Computed values

Q: What does vdW-DF3-opt1 give for Mo2Si3C5 (R3m) (-1.5% uniaxial strain along [0001])?
A: The mean atomic volume is 11 A^3/atom.

Q: What does SG4 give for InAl3P3Sb (Pmm2) (remark: without LO-TO splitting)?
A: The maximum zone-center phonon frequency (no LO-TO splitting) is 419 cm⁻¹.

Q: What does GGA-PBEsol give for CsNO2 (Cm) (remark: without LO-TO splitting)?
A: The maximum zone-center phonon frequency (no LO-TO splitting) is 1316 cm⁻¹.

Task: estimate the rVV10 result for Cl6Cu2Sn (No. 148).
Answer: wavenumber of the lowest-lying optical phonon at the Brillouin zone centre (negative if imaginary) 56.53 cm⁻¹

Q: What does GGA-PBEsol give for PbPt4Si3Ti4 (No. 121)?
A: The K0 is 167 GPa.

Q: What does LDA give for Cu2AlBiO6 (R3)?
A: The net magnetic moment μ is 0.0 μB per atom.

Q: What does GGA-PBEsol give for Au3Pt (No. 12) (+1.2% biaxial strain in the (001) plane)?
A: The wavenumber of the lowest-lying optical phonon at the Brillouin zone centre (negative if imaginary) is 57.26 cm⁻¹.

Task: estimate the rev-vdW-DF2 result for Ge2Si (No. 225).
Answer: D(E) averaged from about 0.2 eV below to about 0.2 eV above EF 0.538 states/eV per atom and mean carrier speed at the Fermi energy 10.84 10⁵ m/s

Task: estimate the r²SCAN result for As7B8P (No. 156).
Answer: ρ_calc 4.963 g/cm3, mean nearest-neighbor separation 2.032 angstrom, cell parameter a 6.690 angstrom, c lattice constant 5.542 angstrom, average nearest-neighbor distance around P (CN = 4) 1.989 angstrom and average nearest-neighbor distance around As (CN = 4) 2.069 angstrom

Q: What does GGA-PBEsol give for Cu2Ga2SSe3 (No. 5) (at 4 GPa)?
A: The theoretical bandgap is 0.5 eV.
Measurements on CuGaS0.5Se1.5 (alloy, I-42d) at ambient pressure find an optical gap of 1.67 eV (absorption).

Q: What does GGA-PBEsol give for CsIrSe2 (P63/mmc) (on the lattice of CsIrS2)?
A: The theoretical bandgap is 1.0 eV.

Task: estimate the PET-OMat-S (machine-learned potential) result for CoFeRe (No. 156).
Answer: mean atomic volume 13 A^3/atom

Q: What does GGA-PBEsol give for OSc2Ti (No. 194)?
A: The formation enthalpy is -1.5 eV/atom.

Q: What does MN12-SX give for AlGa3P2Sb2 (No. 156) (on the lattice of Ga3AlAs2Sb2)?
A: The theoretical bandgap is 0.0 eV.

Q: What does PET-OMat-S (machine-learned potential) give for Sc3Ru2Cu (Cmmm)?
A: The mean atomic volume is 17 A^3/atom.

Q: What does r²SCAN give for AlAs2In3P2 (No. 156) (-1.5% uniaxial strain along [1-100])?
A: The strain energy is 1.655 meV/atom and the axial stress under uniaxial loading (tensile positive) is -1.370 GPa.

Task: estimate the HSE result for CoNb2Ni3 (No. 166) (at 5 GPa).
Answer: theoretical bandgap 0.0 eV

Q: What does r2SCAN+D3(BJ)-ATM give for Ge2HfTi3 (No. 107)?
A: The D(E) averaged from about 0.2 eV below to about 0.2 eV above EF is 0.891 states/eV per atom.

Task: estimate the BEEF-vdW result for In3MgO (No. 221).
Answer: D(E) averaged from about 0.4 eV below to about 0.4 eV above EF 0.462 states/eV per atom and maximum phonon frequency at Γ (simulation cell) 227.9 cm⁻¹

Task: estimate the DD-r2SCANH result for AuCl2Rb3 (No. 71).
Answer: theoretical bandgap 5.2 eV

Q: What does r2SCAN+rVV10 give for Ba2GaO6Ta (No. 225) (remark: doubtful)?
A: The electron band mass is 1.21 m_e.

Task: estimate the BEEF-vdW result for AuC2InTi4 (No. 187).
Answer: mean atomic volume 15 A^3/atom

Q: What does LDA give for CHf2N (No. 129)?
A: The formation enthalpy is -1.7 eV/atom.

Task: estimate the vdW-DF2 result for ScNb4Cu (P4/mmm) (on the lattice of ScZr4Cu).
Answer: theoretical bandgap 0.0 eV

Q: What does GGA-PBEsol give for CoCrNi2 (No. 123) (on the lattice of CrCoPt2) (remark: doubtful)?
A: The theoretical bandgap is 0.0 eV.

Task: estimate the PET-OMat-S (machine-learned potential) result for CoIrNb (No. 194) (remark: without LO-TO splitting).
Answer: maximum zone-center phonon frequency (no LO-TO splitting) 232 cm⁻¹

Q: What does r²SCAN give for Ta5W (Cmmm)?
A: The D(E) averaged from about 0.2 eV below to about 0.2 eV above EF is 1.063 states/eV per atom, the intraband plasma frequency ωp (isotropic average) is 7.056 eV and the directionally averaged resistivity–mean free path product is 5.875 10⁻¹⁶ Ω m².

Task: estimate the BLYP result for Al3PtSr (No. 107).
Answer: D(E) averaged from about 0.2 eV below to about 0.2 eV above EF 0.464 states/eV per atom

Task: estimate the GGA-PBEsol result for B4Mo (No. 194).
Answer: mean atomic volume 8 A^3/atom

Task: estimate the GGA-PBEsol result for PbTiO3 (Pm-3m) (on the lattice of PbWO3) (remark: without LO-TO splitting).
Answer: maximum zone-center phonon frequency (no LO-TO splitting) 439 cm⁻¹
When unstrained PbTiO3 (tetragonal, P4mm) is measured, the highest zone-centre phonon is 794 cm⁻¹ (single crystal, A1(LO3) mode, Raman).

Q: What does HSE give for Ba2MnO6Te (No. 225) (-1.5% biaxial strain in the (001) plane) (remark: not the ground state; without LO-TO splitting)?
A: The maximum zone-center phonon frequency (no LO-TO splitting) is 730 cm⁻¹.

Task: estimate the r²SCAN result for InN4ScY2 (No. 25) (-3.6% uniaxial strain along [001], other dimensions held).
Answer: theoretical bandgap 1.1 eV